DFT results

formula  space group  case  theory  remark  result
BeZnSeTe  P3m1, #156  biaxially strained by -1% in the (0001) plane  PET-OMat-S+D3(BJ) (machine-learned potential)  -  energy relative to the unstrained structure 2.042 meV per atom; average of the two in-plane principal stresses (tension taken as positive) -1.486 GPa
Li₂O  Fm3̄m, #225  biaxially strained by +1.2% in the (111) plane  PBE+D3  -  energy relative to the unstrained structure 1.205 meV per atom; average of the two in-plane principal stresses (tension taken as positive) 2.243 GPa
wurtzite SiC  -  biaxially strained by -0.5% in the (101̄0) plane  r2SCAN+rVV10  -  energy relative to the unstrained structure 1.029 meV per atom; average of the two in-plane principal stresses (tension taken as positive) -2.978 GPa
Au  Fm3̄m, #225  (001) biaxial strain, ε∥ = +2%, ε⊥ = 0  EAM (force field)  -  energy relative to the unstrained structure 13.60 meV per atom; average of the two in-plane principal stresses (tension taken as positive) 6.089 GPa
Si2CSn  Fmm2  +2% uniaxial strain along [001], other dimensions held  LAK  -  energy relative to the unstrained structure 4.079 meV per atom; σ (uniaxial, tension positive) 3.601 GPa
Cs₂AgSbCl₆ double perovskite  -  (111) biaxial strain, ε∥ = +3.6%, ε⊥ = 0  CHGNet 0.3.0 (machine-learned potential)  -  energy relative to the unstrained structure 10.67 meV per atom; average of the two in-plane principal stresses (tension taken as positive) 1.419 GPa
antifluorite Li2S  Fm-3m  -3% uniaxial strain along [111]  GGA-PBE  -  energy relative to the unstrained structure 3.585 meV per atom; σ (uniaxial, tension positive) -2.494 GPa
antifluorite K₂S  -  +3% uniaxial deformation along [111]  GGA-PBE  -  energy relative to the unstrained structure 2.049 meV per atom; σ (uniaxial, tension positive) 0.604 GPa
LiZnP  F-43m  -0.5% uniaxial strain along [001]  rev-vdW-DF2  -  energy relative to the unstrained structure 0.135 meV per atom; σ (uniaxial, tension positive) -0.551 GPa
ScInN₂  R3m, #160  (0001) biaxial strain, ε∥ = +1.6%, ε⊥ = 0  DFT-LDA  -  energy relative to the unstrained structure 8.214 meV per atom; average of the two in-plane principal stresses (tension taken as positive) 5.474 GPa
fluorite CeO₂  -  -1% uniaxial deformation along [111]  GGA-PBEsol  -  energy relative to the unstrained structure 0.742 meV per atom; σ (uniaxial, tension positive) -1.677 GPa
Sr₂ZnN₂  I4/mmm, #139  biaxially strained by +1.5% in the (001) plane  GGA-PBEsol  -  energy relative to the unstrained structure 3.498 meV per atom; average of the two in-plane principal stresses (tension taken as positive) 2.020 GPa
hexagonal diamond Si  -  biaxially strained by -1.5% in the (101̄0) plane  GGA-PBE  -  energy relative to the unstrained structure 6.143 meV per atom; average of the two in-plane principal stresses (tension taken as positive) -3.252 GPa
fluorite CdF2  Fm-3m  -2% uniaxial strain along [001]  GGA-PBE  -  energy relative to the unstrained structure 2.718 meV per atom; σ (uniaxial, tension positive) -2.710 GPa
Li  Im3̄m, #229  biaxially strained by -0.8% in the (001) plane  MEAM (force field)  -  energy relative to the unstrained structure 0.521 meV per atom; average of the two in-plane principal stresses (tension taken as positive) -0.181 GPa
γ-Mg₂GeO₄  -  biaxially strained by +2.25% in the (001) plane  GGA-PBEsol  -  energy relative to the unstrained structure 8.544 meV per atom; average of the two in-plane principal stresses (tension taken as positive) 6.120 GPa
NaInO2  R-3m  +1.2% biaxial strain in the (0001) plane  AM05  -  energy relative to the unstrained structure 2.673 meV per atom; average of the two in-plane principal stresses (tension taken as positive) 3.039 GPa
α-quartz SiO₂  P3₁21, #152  uniaxial [0001] strain of +3.6%, laterally clamped  BKS (force field)  -  energy relative to the unstrained structure 5.120 meV per atom; σ (uniaxial, tension positive) 3.439 GPa
Ag  Fm3̄m, #225  biaxially strained by -1.5% in the (001) plane  PBEsol+SOC  doubtful: the k-mesh, or the interpolation on it, may be too coarse  energy relative to the unstrained structure 1.754 meV per atom; average of the two in-plane principal stresses (tension taken as positive) -1.403 GPa
AuGa2  Fm-3m  +3% biaxial strain in the (001) plane  PET-OMat-S (machine-learned potential)  -  energy relative to the unstrained structure 4.793 meV per atom; average of the two in-plane principal stresses (tension taken as positive) 1.346 GPa
B2 CoAl  -  (001) biaxial strain, ε∥ = +1.6%, ε⊥ = 0  PET-OMat-S (machine-learned potential)  -  energy relative to the unstrained structure 6.922 meV per atom; average of the two in-plane principal stresses (tension taken as positive) 5.762 GPa
CaZn₂Sb₂  P3̄m1, #164  (0001) biaxial strain, ε∥ = -1.5%, ε⊥ = 0  r2SCAN+D4  -  energy relative to the unstrained structure 5.130 meV per atom; average of the two in-plane principal stresses (tension taken as positive) -2.252 GPa
PtCoO₂ delafossite  -  biaxially strained by +3% in the (0001) plane  PBE+U  -  energy relative to the unstrained structure 21.91 meV per atom; average of the two in-plane principal stresses (tension taken as positive) 10.95 GPa
B3 AlP  -  (110) biaxial strain, ε∥ = +1.6%, ε⊥ = 0  DFT-LDA  -  energy relative to the unstrained structure 6.671 meV per atom; average of the two in-plane principal stresses (tension taken as positive) 3.237 GPa